Calculations on HfTi7Si8 (Pm) (-0.5% [010] uniaxial strain) with r²SCAN yield a largest Hf–ligand distance in the first coordination shell of 2.826 angstrom and an average Poisson strain of 0.155 %.